When Al2 Cu1 Ti1 (space group P4/mmm) is calculated with PET-OMAD-S (machine-learned potential) (remark: without LO-TO splitting), the ω$_{max}$(Γ) is 363 cm^-1.
When Hg2SeTe (space group I-42d) is calculated with PET-OMat-S (machine-learned potential) (remark: without LO-TO splitting), the ω$_{max}$(Γ) is 149 cm^-1.
We ran MS1 on La1 O6 Sr2 Ta1 (space group R$\bar{3}$) and found that its formation energy from the elements is -3.20 eV/atom.
When lithium hexafluorobismuthate (LiBiF$_{6}$) (space group P312) is calculated with MS2, the calculated E$_{g}$^dir is 3.594 eV.
When Au1 K1 P1 Rb1 (space group P2$_{1}$/m) is calculated with BEEF-vdW, the transverse sound velocity v$_{t}$ of the polycrystalline aggregate is 1.302 km s⁻¹ and the Debye temperature derived from elastic moduli is 137.3 K.
We ran N12 on CsLiSnS2 (space group C2/m) and found that its electron band mass is 0.48 m_e.
We ran LDA on Mg1 O3 Pt1 (space group Cmcm) and found that its lowest zone-center optical phonon frequency (negative if imaginary) is 89.19 cm^-1.
We ran PBEsol+SOC on Sr2FeWO6 (space group Fm-3m) and found that its total magnetic moment per atom is 0.40 μ_B/atom.